## HF with trifluoroacetic acid, 210 °C, 15000 Pa
B3LYP-D3(BJ) saddle energies with OrbMol vibrations in Eyring rates results
remark: the pressure is the additive's, beside 1,000 Pa of HF
nitride etch rate via the additive pathway normalized to the total nitride etch rate: 1
log₁₀ S (selectivity for nitride): 5.82

## HF in the presence of CC(F)(F)C(=O)O at a temperature of 180 °C and a pressure of 10000 Pa
B3LYP-D3(BJ) saddle energies with OrbMol vibrations in Eyring rates results
remark: the pressure is the additive's, beside 1,000 Pa of HF
nitride etch rate via the additive pathway normalized to the total nitride etch rate: 0.99
common logarithm of the nitride etching rate in nanometres per minute: -1.08
log₁₀ S (selectivity for nitride): 6.24

## HF with O=C(O)C(Cl)(Cl)Cl as an additive (temperature 190 °C, pressure 500 Pa)
B3LYP-D3(BJ) saddle energies with OrbMol vibrations in Eyring rates results
remark: the pressure is the additive's, beside 1,000 Pa of HF
nitride etch rate via the additive pathway normalized to the total nitride etch rate: 0.85
log₁₀ S (selectivity for nitride): 4.83

## HF with O=C(O)C(F)(F)Cl, 170 °C, 15000 Pa
B3LYP-D3(BJ) saddle energies with OrbMol vibrations in Eyring rates results
remark: the pressure is the additive's, beside 1,000 Pa of HF
nitride etch rate via the additive pathway normalized to the total nitride etch rate: 1
common logarithm of the nitride etching rate in nanometres per minute: -0.48
log₁₀ S (selectivity for nitride): 6.82